DFT results

copper silicide CuSi (Immm), external pressure of 7.5 GPa by PBEsol (remark: without LO-TO splitting) => ω_max(Γ) 466 cm⁻¹
Al2In2N2PAs (Pmm2), +2% biaxial strain parallel to (100) by HSE06 => electronic density of states near the Fermi level (within about 0.2 eV) 0.064 states/eV per atom, strain energy 8.422 meV per atom, ⟨σ_∥⟩ (tension positive) 3.760 GPa
tin oxide Sn2O3 (R-3), +2.4% biaxial strain parallel to (0001) by ωB97X => theoretical bandgap 7.3 eV
tin silicide SnSi3 (P-4m2) by SCAN => theoretical minimum vertical band gap 0.740 eV
CuGa2AsS2 (I-4m2) by HISS => theoretical bandgap 1.7 eV
yttrium nickel boride YNi2B2 (C2/c) by OFR2 (remark: doubtful: it includes the strain energy of another functional's geometry) => formation energy from the elements -0.6 eV atom⁻¹
intermetallic CaZr2Pt2 (I4/mmm) by PET-OMat-S (machine-learned potential) (remark: without LO-TO splitting) => ω_max(Γ) 220 cm⁻¹
gallium tin telluride Ga2SnTe (I-42d) by LDA => average volume per atom 29 A^3/atom
AsVO4 (I4_1/amd) by DD-PBE0 => theoretical minimum vertical band gap 2.232 eV
ZrVNiSi3 (Amm2) by HSEsol => average volume per atom 14 A^3/atom
Sr4Sn2Si3Ge (Cm) by PBEsol => average volume per atom 26 A^3/atom
aluminum oxide AlO (Immm) by PET-OMat-S (machine-learned potential) => average volume per atom 13 A^3/atom
lithium iron oxide LiFeO3 (R-3) by HSE06 => theoretical minimum vertical band gap 2.893 eV, highest spin magnetic moment among all atomic sites 2.677 Bohr magnetons
Cs2MgPbS4 (I-42m) by SevenNet-l3i5 (machine-learned potential) => formation energy from the elements -0.9 eV atom⁻¹
Cs2RbPF6 (Fm-3m) by SCAN (remark: doubtful) => electron effective mass m* 1.14 m_0
calcium indium gallium oxide Ca6InGaO2 (Fm-3m), external pressure of 1 GPa by r2SCAN => electronic density of states near the Fermi level (within about 0.2 eV) 0.670 states/eV per atom
Mo, ε_biax = +1.6% in the (110) plane, all other strains zero by r2SCAN => λ_e-ph 0.441, electron mean free path at 300 K 12.23 nm; vs experiment: Mo (bcc, Im-3m): electron–phonon coupling constant = 0.41 (by McMillan's formula, Coulomb pseudopotential taken as 0.13)
copper silicide Cu5Si (Cmmm) by r2SCAN => lowest optical-branch frequency at the BZ center (negative for an imaginary mode) 143.7 cm⁻¹
ZrSnSe2Te2 (C2/m) by optB88-vdW => electronic density of states near the Fermi level (within about 0.2 eV) 0.496 states/eV per atom
Zn4SSe2Te (I-42m) by Stillinger-Weber (force field) => modulus of rigidity (Hill average) 33.50 GPa, Hill-averaged Young's modulus 87.62 GPa, elastic stiffness constant C11 109.3 GPa, elastic stiffness constant C12 55.89 GPa, elastic stiffness constant C13 60.21 GPa, elastic stiffness constant C33 113.5 GPa
Ga2AlBN4 (P-42m) by LDA => elastic stiffness constant C13 177.9 GPa, elastic stiffness constant C33 350.2 GPa, elastic stiffness constant C44 197.4 GPa, Poisson's ratio (Hill) 0.244, H_V (empirical estimate) 22.27 GPa, polycrystalline longitudinal sound velocity 9.168 km/s
intermetallic FeIrNi (I4mm) by PBEsol+DMFT => largest screened d-shell local moment in the paramagnetic phase 1.590 Bohr magnetons, largest instantaneous d-shell magnetic moment 2.302 Bohr magnetons, m*/m_band 2.621
AlB3NAs3 (Pm) by r2SCAN => electronic density of states near the Fermi level (within about 0.2 eV) 0.211 states/eV per atom
barium cadmium oxide Ba2CdO3 (Immm), in the unit cell of Sr2CdO3 by GW (G0W0@r²SCAN) => theoretical bandgap 3.3 eV